Computed values

Crystal	Space group	Method	Tuned short-range Hartree–Fock exchange fraction [%]	Wannier function spread (tuning orbital) [Å²]
CsY2AsTe2	P-3m1	an optimally tuned hybrid (PBE-based)	36.2	3.49
ordered GeSe0.5S1.5	#137	an optimally tuned hybrid (PBE-based)	31.2	2.28
In8SeS5Cl6	#8	an optimally tuned hybrid (PBE-based)	23.2	2.44
Be4CdTe5	#4	an optimally tuned hybrid (PBE-based)	34.9	3.24
W3Te2S4	#5	an optimally tuned hybrid (PBE-based)	3.6	4.35
LuAlO3	Pnma	an optimally tuned hybrid (PBE-based)	31.4	1.06
ScSbO4	#30	an optimally tuned hybrid (PBE-based)	26.2	0.95
SnCuLa3Se7	#173	an optimally tuned hybrid (PBE-based)	29.5	2.95
SnCu2BaS4	#152	an optimally tuned hybrid (PBE-based)	26.4	0.75
Be6Zn6CuTlS14	#146	an optimally tuned hybrid (PBE-based)	31.6	2.07
L-SbOF	#62	an optimally tuned hybrid (PBE-based)	42.3	1.61
AgYF4	#143	an optimally tuned hybrid (PBE-based)	47.8	1.49
orthorhombic InS	Pnnm	an optimally tuned hybrid (PBE-based)	23.5	2.70
NiAs-type BaO	P63/mmc	an optimally tuned hybrid (PBE-based)	22.6	1.77
CuLu3SiS7	#173	an optimally tuned hybrid (PBE-based)	29.6	2.64
CdSc2SeS3	R-3m	an optimally tuned hybrid (PBE-based)	34.9	2.45